DFT results

ordered Ta0.5Nb0.5N in P3m1, #156
functional: PET-OMat-S (machine-learned potential)
single-crystal elastic constant C11: 217.1 GPa
single-crystal elastic constant C12: 194.3 GPa
single-crystal elastic constant C13: 195.3 GPa
single-crystal elastic constant C33: 444.3 GPa
single-crystal elastic constant C44: -75.14 GPa

Ca2H2ClBr in P4mm, #99
functional: PBE+D3(BJ)
remark: without LO-TO splitting
highest-frequency Γ mode without LO–TO splitting: 1030 1/cm